At the PBE+D3(BJ) level, S-site As in ordered PtS0.5Se0.5Te [Pm] (doped with 12.5% arsenic) shows a lattice constant a of 4.846 Å, a lattice constant b of 3.881 Å, a lattice constant c of 6.724 Å, a mean distance from the doped site to its 3 nearest neighbours of 2.553 Å and a change in volume per atom of 0.222 %.

At the WC level, a (110)-oriented film of NaBi (film thickness ~14 Å, {100}-oriented with respect to the parent cubic axes) shows a density of states within about 0.2 eV of the Fermi level of 0.457 states/eV per atom.

At the DFT-PBE level, PbSiGe2(11-20) [R3m] (thickness t = 8.3 Å) shows a work function of 4.53 eV.

At the B3LYP level, Pb4TeSSe2 [I4/mmm] (remark: doubtful: it includes the strain energy of another functional's geometry) shows an energy of mixing from Pb2SSe and Pb2TeSe in the P4/mmm structure of 6.644 meV/atom.

At the DFT-PBE level, zinc-blende InAs [F-43m] (remark: doubtful) shows a shear modulus (Hill average) of 18.77 GPa, a Young's modulus (Hill average) of 49.87 GPa, an elastic constant C11 of 66.12 GPa, an elastic constant C12 of 39.77 GPa, an elastic constant C44 of 23.79 GPa and a Poisson's ratio (Hill average) of 0.329. When InAs (F-43m) is measured, the shear modulus is 28 GPa, the Young's modulus is 74 GPa, the C11 is 83 GPa, the C12 is 45.3 GPa (cubic, 298 K), the C44 is 39.59 GPa (single crystal, 293 K) and the Poisson's ratio is 0.28 (polycrystal).

At the DFT-PBE level, the (111) surface of ceria (CeO2) [Fm-3m] (6.3 Å film) shows a surface energy of 0.67 J/m2. Measurements on CeO2 (Fm-3m) find a mean surface energy of 0.86 J/m² (surface enthalpy, hydrated surface, averaged over facets, calorimetry on nanoparticles).

At the DFT-PBE level, TaC [P63mc] (remark: doubtful) shows a density of states within about 0.2 eV of the Fermi level of 0.353 states/eV per atom.

According to DFT-PBE, SrZn2As2(11-20) [P-3m1] (thickness t = 6.4 Å) has an electron affinity of 3.35 eV.

According to DFT-PBE, a (001) film of NiCu4 (about 11 Å thick ({311} on the underlying cubic axes), with Al for the outermost Cu) has a computed band gap of 0.00 eV.

At the rev-vdW-DF2 level, a free-standing 2D crystal of hexagonal GaTe [P63/mmc] (3 layers thick) shows a mean distance to the nearest neighbour of 2.571 Å, a height between the outermost atoms of 21.90 Å and a mean spacing of the layers of 8.444 Å.

According to r2SCAN+rVV10, a neutral S vacancy (site 6 of 7) in Mo3ReS7Te [P3m1] (supercell of 36 atoms) has a mean outward shift of the defect site's first shell of neighbours of 0.015 Å and a largest shift of a host atom of 0.080 Å.

According to PBE0@PBE, ordered ZnSe0.5Te0.5 [R3m] has a computed smallest direct gap of 1.986 eV. Measurements on ZnSe0.5Te0.5 (alloy, F-43m) find a band gap of 2.3 eV.

According to DFT (r2SCAN), N-site C (site 3 of 3) in ordered Hf0.6Zr0.4N [Immm] (doped with 10% carbon) has a lattice constant a of 3.220 Å, a lattice constant b of 4.558 Å, a lattice constant c of 16.11 Å, a mean distance from the doped site to its 6 nearest neighbours of 2.257 Å and a change in volume per atom of 0.880 %.

According to DFT (r2SCAN), a neutral N vacancy (next to 2 Si) in ordered Sn1.5Si1.5N4 [P-6] (28-atom simulation cell, with respect to the elemental phases) (remark: doubtful: the cell's symmetry or starting geometry may have kept it from a lower structure) has a formation energy of 3.33 eV.

According to PBE+D3(BJ), Te11Se [C2] has an energy of mixing from Te and Se in the P3121 structure of -0.624 meV/atom.

At the DFT-PBE level, HfSiO4(110) [F-43m] (thickness t = 8.8 Å) shows an ionization energy of 5.89 eV.

According to DFT-PBEsol, Ti3CN2 [C2/m] has a formation energy of -1.62 eV/atom.

According to PBE+rVV10L, the neutral Li interstitial in CdInGaSe4 [I-4] (35-atom simulation cell, with respect to the elemental phases) (remark: doubtful: it includes the strain energy of another functional's geometry) has a formation energy of -1.05 eV.

At the PW91 level, Ga2CO(11-20) [P3m1] (thickness t = 8.3 Å) (remark: doubtful) shows a work function of 4.91 eV.

According to WC, the (11-20) surface of Ba2CaF6 [P-3m1] (8.5 Å film) has an ionization energy of 6.16 eV.

According to DFT-PBEsol, CoCu [P63/mmc] has a lattice constant a of 2.455 Å, a lattice constant c of 8.309 Å, a density of 9.379 g/cm³, a mean distance to the nearest neighbour of 2.455 Å and a shortest distance between two atoms of 2.455 Å.

According to rev-vdW-DF2, MnVO4 [Cmmm] has a net magnetic moment of 0.53 μB/atom.

At the SCAN level, rock-salt ScP [Fm-3m] shows a density of states within about 0.2 eV of the Fermi level of 0.102 states/eV per atom.

At the DFT (r2SCAN) level, KAlTe2 [I4/mcm] shows a volume of 32.8 Å³/atom.